Computed values

HSE06 run on V3CrC4 [P4/mmm] finished: C33 = 734.2 GPa, C44 = 216.6 GPa, Poisson's ratio from the Hill-averaged bulk and shear moduli = 0.223, polycrystalline P-wave velocity = 10.44 km s⁻¹, isotropic aggregate VS = 6.231 km s⁻¹, Debye temperature from elastic constants = 1005 K
HSE06 run on Ni6AlGaSi4 [P6/mmm] finished: C33 = 360.9 GPa, C44 = 74.69 GPa, Poisson's ratio from the Hill-averaged bulk and shear moduli = 0.284, polycrystalline P-wave velocity = 6.923 km s⁻¹, isotropic aggregate VS = 3.800 km s⁻¹, Debye temperature from elastic constants = 538.7 K
PBEsol+D3(BJ) run on TeAsBr [P3m1] finished: C33 = 55.36 GPa, C44 = 24.78 GPa, Poisson's ratio from the Hill-averaged bulk and shear moduli = 0.249
r2SCAN run on Y3FeInS7 [P6_3] finished: C33 = 132.9 GPa, C44 = 32.30 GPa, Poisson's ratio from the Hill-averaged bulk and shear moduli = 0.279, polycrystalline P-wave velocity = 5.115 km s⁻¹, isotropic aggregate VS = 2.833 km s⁻¹, Debye temperature from elastic constants = 341.2 K
PBEsol run on Nb4Zn3 [P6/mmm] finished: C33 = 326.3 GPa, C44 = 86.82 GPa, Poisson's ratio from the Hill-averaged bulk and shear moduli = 0.256, polycrystalline P-wave velocity = 5.972 km s⁻¹, isotropic aggregate VS = 3.421 km s⁻¹, Debye temperature from elastic constants = 451.6 K
r2SCAN run on WCo4Ga3 [P4/mmm] finished: C33 = 264.7 GPa, C44 = 150.2 GPa, Poisson's ratio from the Hill-averaged bulk and shear moduli = 0.304, polycrystalline P-wave velocity = 5.749 km s⁻¹, isotropic aggregate VS = 3.052 km s⁻¹, Debye temperature from elastic constants = 446.1 K
r2SCAN run on Ti2Fe2Ir2AlGa [P-4m2] finished: C33 = 398.3 GPa, C44 = 144.8 GPa, Poisson's ratio from the Hill-averaged bulk and shear moduli = 0.255, polycrystalline P-wave velocity = 6.187 km s⁻¹, isotropic aggregate VS = 3.548 km s⁻¹, Debye temperature from elastic constants = 496.6 K
rev-vdW-DF2 run on BiSbSe2Te [P3m1], on the lattice of InSbSe2Te finished: C33 = 79.41 GPa, C44 = 19.58 GPa, Poisson's ratio from the Hill-averaged bulk and shear moduli = 0.328
HSE06 run on BaPb2Te3 [P-3m1] finished: C33 = 58.46 GPa, C44 = 33.77 GPa, Poisson's ratio from the Hill-averaged bulk and shear moduli = 0.257, polycrystalline P-wave velocity = 3.105 km s⁻¹, isotropic aggregate VS = 1.774 km s⁻¹, Debye temperature from elastic constants = 175.4 K
HSE06 run on Ti3Ru2Al [P4/mmm] finished: C33 = 245.1 GPa, C44 = 115.9 GPa, Poisson's ratio from the Hill-averaged bulk and shear moduli = 0.284, polycrystalline P-wave velocity = 6.803 km s⁻¹, isotropic aggregate VS = 3.737 km s⁻¹, Debye temperature from elastic constants = 506.4 K
PBEsol run on LaCuP [P6_3/mmc] finished: C33 = 159.4 GPa, C44 = 69.64 GPa, Poisson's ratio from the Hill-averaged bulk and shear moduli = 0.237, polycrystalline P-wave velocity = 5.442 km s⁻¹, isotropic aggregate VS = 3.193 km s⁻¹, Debye temperature from elastic constants = 392.7 K
HSE06 run on Ga4In3N7 [R3m] finished: C33 = 355.6 GPa, C44 = 66.12 GPa, Poisson's ratio from the Hill-averaged bulk and shear moduli = 0.294, hardness (Vickers, empirical estimate) = 12.11 GPa, polycrystalline P-wave velocity = 6.485 km s⁻¹, isotropic aggregate VS = 3.503 km s⁻¹
r2SCAN run on Ti4Si2CN [P-3m1] finished: C33 = 359.6 GPa, C44 = 159.3 GPa, Poisson's ratio from the Hill-averaged bulk and shear moduli = 0.217, polycrystalline P-wave velocity = 8.818 km s⁻¹, isotropic aggregate VS = 5.298 km s⁻¹, Debye temperature from elastic constants = 750.8 K
PBEsol run on Ti2TaMoNi2 [P4mm] finished: C33 = 311.1 GPa, C44 = 14.96 GPa, Poisson's ratio from the Hill-averaged bulk and shear moduli = 0.411, polycrystalline P-wave velocity = 4.901 km s⁻¹, isotropic aggregate VS = 1.905 km s⁻¹, Debye temperature from elastic constants = 265.7 K
r2SCAN run on Sc4GaC2Bi [P-6m2] finished: C33 = 179.3 GPa, C44 = 49.97 GPa, Poisson's ratio from the Hill-averaged bulk and shear moduli = 0.238, polycrystalline P-wave velocity = 5.641 km s⁻¹, isotropic aggregate VS = 3.309 km s⁻¹, Debye temperature from elastic constants = 416.6 K
PBEsol run on LaNbO4 [I4_1/amd] finished: C33 = 256.8 GPa, C44 = 29.86 GPa, Poisson's ratio from the Hill-averaged bulk and shear moduli = 0.364, polycrystalline P-wave velocity = 5.681 km s⁻¹, isotropic aggregate VS = 2.629 km s⁻¹, Debye temperature from elastic constants = 348.7 K
r²SCAN+D3(BJ) run on Ti3S5Te [P31m] finished: C33 = 36.86 GPa, C44 = 12.52 GPa, Poisson's ratio from the Hill-averaged bulk and shear moduli = 0.208
PBEsol run on Sc5AuAg4 [P4/mmm] finished: C33 = 120.5 GPa, C44 = 49.67 GPa, Poisson's ratio from the Hill-averaged bulk and shear moduli = 0.354, polycrystalline P-wave velocity = 4.318 km s⁻¹, isotropic aggregate VS = 2.054 km s⁻¹, Debye temperature from elastic constants = 256.5 K
r2SCAN run on Nb5Ni2 [I4/mmm], on the lattice of Nb5Pd2 finished: C33 = 207.5 GPa, C44 = 26.74 GPa, Poisson's ratio from the Hill-averaged bulk and shear moduli = 0.384, polycrystalline P-wave velocity = 4.776 km s⁻¹, isotropic aggregate VS = 2.072 km s⁻¹, Debye temperature from elastic constants = 270.3 K
PBEsol run on BaCdBiF [P4/nmm] finished: C33 = 42.18 GPa, C44 = 7.03 GPa, Poisson's ratio from the Hill-averaged bulk and shear moduli = 0.353, polycrystalline P-wave velocity = 2.751 km s⁻¹, isotropic aggregate VS = 1.311 km s⁻¹, Debye temperature from elastic constants = 148.1 K
r2SCAN run on Zn2STe [I-42d] finished: C33 = 87.22 GPa, C44 = 41.88 GPa, Poisson's ratio from the Hill-averaged bulk and shear moduli = 0.291, polycrystalline P-wave velocity = 4.480 km s⁻¹, isotropic aggregate VS = 2.432 km s⁻¹, Debye temperature from elastic constants = 281.2 K
PBEsol run on ScPt2Ga [P4/mmm] finished: C33 = 339.2 GPa, C44 = 47.22 GPa, Poisson's ratio from the Hill-averaged bulk and shear moduli = 0.364, polycrystalline P-wave velocity = 4.265 km s⁻¹, isotropic aggregate VS = 1.971 km s⁻¹, Debye temperature from elastic constants = 262.4 K
LDA run on ordered GeS0.5Se0.5 [R3m] finished: C33 = 57.12 GPa, C44 = 19.32 GPa, Poisson's ratio from the Hill-averaged bulk and shear moduli = 0.310
PBEsol run on KLaSn2O6 [P4/mmm] finished: C33 = 300.6 GPa, C44 = 76.71 GPa, Poisson's ratio from the Hill-averaged bulk and shear moduli = 0.264, polycrystalline P-wave velocity = 6.573 km s⁻¹, isotropic aggregate VS = 3.720 km s⁻¹, Debye temperature from elastic constants = 518.5 K